PET-MAD-S 1.6 (machine-learned potential) run on ZrHf3CN3 (Pmm2, No. 25), biaxially strained by -3% in the (001) plane finished: volume = 11.5 Å³/atom
SevenNet-l3i5 (machine-learned potential) run on Zn13Mn (C2/m, No. 12) finished: volume = 15.0 Å³/atom
PBEsol run on VTaO4 (Pmn21, No. 31) finished: volume = 10.9 Å³/atom
LDA run on AlGaIn2Sb4 (Cm, No. 8), biaxially strained by +1.5% in the (001) plane finished: volume = 31.3 Å³/atom